First-principles data

rev-vdW-DF2 with spin-orbit coupling predicts that a 3-layer stack of WSe2 in AbA CaC AbA stacking (sites lettered from the bottom, anions in capitals) (remark: not checked against measurements) has an atom-averaged electrostatic potential of layer 2 minus that of layer 1 (counting from the bottom) of 59.7 mV and an atom-averaged electrostatic potential of layer 3 minus that of layer 2 (counting from the bottom) of -59.7 mV.
r²SCAN on r²SCAN+rVV10 geometries gives an N atom (bonded to H, N and C) of intact adsorbed benzotriazole on Mo(110) with half a monolayer of O adsorbed at three-fold hollows in a (2×1) pattern (adsorption density 0.89 nm⁻²) a ground-state q_Bader(N) of -0.84 e, a Bader charge of N with the core hole (hole charge included) of -0.99 e and a ΔN_Bader of the adsorbate (core-hole state minus ground state, overestimates charge transfer) of 0.88.
r²SCAN+rVV10 gives HfCl₄ on an initially clean (110) surface of In₀.₅Ga₀.₅As (molecularly adsorbed at 0.69 per nm²) (remark: the alloy is an ordered stand-in) a shortest adsorbate–surface Cl–In distance of 2.83 Å, a shortest adsorbate–surface Hf–As distance of 2.67 Å, a shortest adsorbate–surface Cl–Ga distance of 2.50 Å and a largest Hf-Cl bond length change upon adsorption of 0.201 Å.
harmonic transition-state theory on optB88-vdW//rev-vdW-DF2 predicts that CHC(C)O(ads) → CCO(ads) + CH(ads) on O-covered Rh(211), initial O coverage 16.9 atoms nm⁻² (surface cell area 1.07 nm²) (remark: the same calculation in rev-vdW-DF2 missed its lab check on clean surfaces' barriers; the surface itself rearranges; an adsorbed state may be short-lived; the layer rearranges into a lower form than its reference; the layer has a lower arrangement that the search missed; the layer rearranges into a higher form than its reference, and a lower one may exist; may include a further rebuilding of the surface; the layer is metastable) has a log10(k_rev/s⁻¹) at 300 °C, per site at unit coverages of 1.6.
rev-vdW-DF2//r²SCAN+rVV10 predicts that (cyclopentadienyl)tris(dimethylamido)hafnium adsorbed on a full inhibitor layer of N,N-dimethylaniline (bound by PhNMe2 → C8H10N* + ½ H2; 1.9 per nm²), less one molecule per cell, on clean (0001) facet of Ru (1.57 nm² supercell) (remark: not checked against measurements) has a molecular ΔE_ads (negative for binding) of -1.12 eV.
ωB97M-V//r²SCAN+rVV10 predicts that the reaction AlCl2* + F* + HCl(g) → AlCl3* + HF(g) at a top Al atom (originally bonded to 3 N and 3 F) on AlN(0001), with three F for every four top Al atoms (1.33 nm² surface cell) (remark: not checked against measurements; the polar slab has an unscreened field) has a ligand uptake energy (negative = exothermic) of -0.02 eV.
harmonic transition-state theory on optB88-vdW//rev-vdW-DF2 predicts that cleavage of hydrogen from surface-bound CH₃CH₂CH₂C, with CH₃CH₂CHC and H both staying adsorbed, on CoSi₂(111) terminated by silicon (remark: the same calculation in rev-vdW-DF2 missed its lab check on barriers) has a log10 k_fwd (s⁻¹) at 200 °C of 6.1, a log10 k_fwd (s⁻¹) at 300 °C of 7.4, a log10 k_fwd (s⁻¹) at 400 °C of 8.3 and a log10(k_rev/s⁻¹) at 300 °C, per site at unit coverages of 5.3.
r2SCAN predicts that an O vacancy holding one H in amorphous InGaZnO4 (charge +1, with H bonded to In at 1.78 Å, In at 2.31 Å, and 2.51 Å from the nearest O) (remark: a learned potential made the glass; this method's wavenumbers just missed their lab check) has a largest harmonic wavenumber of the hydrogen vibrations of 1607 1/cm and a q_Bader(H) of -0.41 e.
HISS predicts that a regular Si-Si bond with added 2 H near the interface of SiO2 on Si(001) (model 2) (1.9 Å on the silicon side of interface no. 1) (remark: one site in one model; shallow levels aren't counted; the defect moves or rebonds away from this site) has a stable defect charge state q from VBM to CBM of Si of 0.00 e.
HSE06-D3(BJ)//r²SCAN+rVV10 with a CCSD(T) cluster correction gives the etch step (*Si)2(*SiCl)Si• + CH3F(g) → (*Si)2(*SiCl)SiF + CH3(g) (the dangling bond taking F from CH3F) on Si(100)-2×1 with the dangling bond of every dimer atom saturated by one Cl (1.18 nm² surface cell) (remark: not checked against measurements) an energy of adsorption before reaction (negative = favourable) of -0.17 eV, an E(separated products) − E(separated reactants) of -0.91 eV, a reaction energy from separated reactants to adsorbed products of -1.01 eV and a desorption energy of the gas-phase product of 0.10 eV.
RPBE//rev-vdW-DF2 gives the reaction CH₂NH₂* → CH₂* + NH₂* on Al-terminated γ-TiAl(110) a reaction barrier measured from the adsorbed reactant of 0.99 eV.
PBEsol predicts that wurtzite GaN co-doped with Ca (4.17% of cation sites) and Nb (2.08% of cation sites) (fully relaxed, single Ga₄₅Ca₂NbN₄₈ SQS) (remark: not checked against measurements) has a thickness-mode electromechanical coupling coefficient kt² of 1.9 %.